* monoclinic Ga2O3, substitutional Os impurity at the Ga site (OsGa), charge +2, spin 3/2, on the Ga site with 6 O at a mean 2.00 Å, about Cs symmetry, nucleus: Ga with 4 O at 1.81 to 1.93 Å, 3.47 Å from the atom with the most spin, mean of 2 alike: HSE06 (remark: the isotropic part lacks core polarization) gallium-69 hyperfine parameter along the principal axis of weakest coupling 6.34 MHz, ⁶⁹Ga principal hyperfine coupling constant (second largest in magnitude) 6.38 MHz, ⁶⁹Ga A-tensor eigenvalue of largest magnitude 9.21 MHz
* wurtzite GaN [P63mc], Fe on Ga's site next to interstitial Be, charge +2, spin 5/2, about Cs symmetry, nucleus: Ga with 4 N at 1.93 to 1.95 Å, 3.2 Å from the atom with the most spin: HSE06 (remark: the isotropic part lacks core polarization) gallium-69 hyperfine parameter along the principal axis of weakest coupling 5.00 MHz, ⁶⁹Ga principal hyperfine coupling constant (second largest in magnitude) 5.73 MHz, ⁶⁹Ga A-tensor eigenvalue of largest magnitude 9.04 MHz